Calculated properties

formula, theory, remark, height of the Ti atom above the sheet's outer atomic plane (charge +1) [Å], Bader charge of the Ti atom (charge +1) [e], net spin moment (charge 0) [μB], "distance from the Ti atom to its nearest neighbour, Se (charge 0) [Å]", Bader charge of the Ti atom (charge 0) [e]
Ti_ad on free-standing ML 2H-WSe2 at 2% tensile biaxial strain, HSE06, "such sites, shapes and spins missed their lab check", 1.65, 1.04, 0.0, 2.26, 1.35